* CuO8P3 (space group C2/m): r²SCAN (remark: has imaginary modes) clamped-ion dielectric permittivity ε(∞) 2.75, n 1.66, double refraction 0.067, reflectance R (hν < E_g) 0.061, electronic dipole polarizability 12.9 Å³ per formula unit, largest ω_LO among the polar modes 1333 cm^-1
* KNaO5SmTa (space group P4/nmm): HSE06 clamped-ion dielectric permittivity ε(∞) 3.11, n 1.76, double refraction 0.043, reflectance R (hν < E_g) 0.076, electronic dipole polarizability 13.1 Å³ per formula unit
* BiO4Ru (space group Pc): HSE06 clamped-ion dielectric permittivity ε(∞) 11.6, n 3.41, double refraction 0.670, reflectance R (hν < E_g) 0.298, electronic dipole polarizability 14.1 Å³ per formula unit
* Ge2S3Se (space group Cm): r²SCAN and r²SCAN+rVV10 clamped-ion dielectric permittivity ε(∞) 4.76, ionic permittivity 1.53, n 2.18, double refraction 0.532, reflectance R (hν < E_g) 0.138, electronic dipole polarizability 21.3 Å³ per formula unit
* BaCaSe3Zn (space group Cmcm): HSE06 clamped-ion dielectric permittivity ε(∞) 5.34, n 2.31, double refraction 0.069, reflectance R (hν < E_g) 0.157, electronic dipole polarizability 22.9 Å³ per formula unit
* AuCN (space group P6mm): r²SCAN and r²SCAN+rVV10 clamped-ion dielectric permittivity ε(∞) 6.27, ionic permittivity 0.52, n 2.50, double refraction 0.010, reflectance R (hν < E_g) 0.184, electronic dipole polarizability 7.39 Å³ per formula unit
* As2STe2 (space group R-3m): HSE06 clamped-ion dielectric permittivity ε(∞) 25.9, n 5.09, double refraction 1.883, reflectance R (hν < E_g) 0.451, electronic dipole polarizability 27.3 Å³ per formula unit
* S3SiTl2 (space group P-1): r²SCAN and r²SCAN+rVV10 clamped-ion dielectric permittivity ε(∞) 6.28, ionic permittivity 11.5, n 2.51, double refraction 0.207, reflectance R (hν < E_g) 0.184, electronic dipole polarizability 23.6 Å³ per formula unit
* CsHIF7 (space group P-1): r²SCAN clamped-ion dielectric permittivity ε(∞) 2.22, ionic permittivity 3.97, n 1.49, double refraction 0.027, reflectance R (hν < E_g) 0.039, electronic dipole polarizability 11.4 Å³ per formula unit
* monazite-type CrO4Sr: r²SCAN clamped-ion dielectric permittivity ε(∞) 3.38, ionic permittivity 5.66, n 1.84, double refraction 0.075, reflectance R (hν < E_g) 0.087, electronic dipole polarizability 9.08 Å³ per formula unit [lab value: refractive index = 2.01]
* As4Ga2Sr3 (space group C2/c): r²SCAN and r²SCAN+rVV10 clamped-ion dielectric permittivity ε(∞) 9.20, ionic permittivity 7.76, n 3.03, double refraction 0.221, reflectance R (hν < E_g) 0.254, electronic dipole polarizability 42.0 Å³ per formula unit
* Cu3Nb2O8 (space group P-1): r²SCAN and HSE06 clamped-ion dielectric permittivity ε(∞) 4.76, ionic permittivity 10.0, n 2.18, double refraction 0.250, reflectance R (hν < E_g) 0.138, electronic dipole polarizability 19.9 Å³ per formula unit